{"compound": "rhombohedral PbLi4Sb2", "space_group": "No. 166", "method": "DFT (r2SCAN)", "density ρ [g/cm3]": 5.00, "signed distance to the hull of all other phases (positive above) [meV atom⁻¹]": 26, "E_coh [eV per atom]": 2.59}